First-principles data

Ca2Ir2Ni (space group Immm), (100) surface, 8.7 Å film; DFT (PBEsol); surface energy σ 1.51 J m⁻²
Ru2CuAl6 (space group C2/m); DFT (r2SCAN); a-axis length 8.948 angstrom; length of lattice vector b 3.135 angstrom; unit cell dimension c 9.435 angstrom; density ρ 5.725 g cm⁻³; average nearest-neighbor distance 2.574 angstrom; conventional-cell β 110.4 °